Calculated properties

## complexation equilibrium [FeBr(H$_2$O)$_5$]²⁺ + Br⁻ ⇌ [FeBr$_2$(H$_2$O)$_4$]⁺ + H$_2$O in water
ωB97M-V/C-PCM//B3LYP-D4 with no outer waters results
remark: the same calculation in ωB97M-V/SMD missed its lab check
log₁₀ K$_{bind}$ (25 °C): 9.4

## In-Ga-O in the amorphous phase (In:Ga at. ratio 2:1), H atom (of a hydroxyl; nearest O at 0.984 and 1.98 Å; its O has Ga at 1.93 Å (which has 5 O), In at 2.34 Å (6 O), In at 2.40 Å (5 O)) at interstitial H (charge -1; as a hydroxyl; nearest metals Ga at 2.4 Å, In at 2.5 Å, In at 2.7 Å, In at 2.9 Å and In at 3.0 Å)
r2SCAN results
remark: such values missed their lab check, which had only other elements; a learned potential made the glass; the structure isn't a minimum in HSE06; it may ionize in a larger cell; metals trap two of the electrons, and in HSE06 such forms are almost never as stable as charge +1
²H QCC (C_Q): 0.238 MHz
η$_Q$: 0.04

## TaN (P-62m), dissolved Li, rich limits set by the pure elements or spontaneous vacancies, ignoring other compounds
optB86b-vdW on r2SCAN geometries results
remark: not checked against measurements; may not be converged with the cell's size; this route is in doubt
Q$_{int}$ (equilibrium, Ta-rich, from the most stable site): 4.99 eV
Q$_{int}$ (equilibrium, N-rich, from the most stable site): 7.67 eV

## Ga-Zn-O in the amorphous phase (Ga:Zn at. ratio 1:2), O atom (bonded to 1 Ga and 3 Zn; 3.25 Å from the defect) at an O vacancy (charge 0; the missing O was bonded to 3 Ga; nearest metals Ga at 1.4 Å, Ga at 1.7 Å, Ga at 2.4 Å, Zn at 3.4 Å and Zn at 3.7 Å)
LAK on r2SCAN geometries results
remark: such values missed their lab check; a learned potential made the glass; includes a lasting rearrangement of the glass
C_Q(¹⁷O): -1.98 MHz